| formula | symmetry | system | method | remark | result |
|---|---|---|---|---|---|
| titanium silicon carbide (Ti3SiC2) | P6_3/mmc, No. 194 | bound H–vacancy pair, with the vacancy on the Si site,, H coordinated by 3 Ti | r2SCAN | not checked against measurements | vacancy trapping energy of interstitial hydrogen neglecting zero-point energy (positive when trapping is favorable) 1.23 eV; ZPE-corrected binding energy of interstitial hydrogen to the vacancy (positive for attraction) 1.15 eV |
| cobalt disilicide (CoSi2) | Fm-3m, No. 225 | bound H–vacancy pair, with the vacancy on the Co site,, H coordinated by 2 Si | r²SCAN+rVV10 on rescaled r²SCAN geometries | not checked against measurements | vacancy trapping energy of interstitial hydrogen neglecting zero-point energy (positive when trapping is favorable) 0.39 eV; trapping energy of interstitial hydrogen at the vacancy (positive if trapping is favourable, including r2SCAN zero-point energy) 0.44 eV |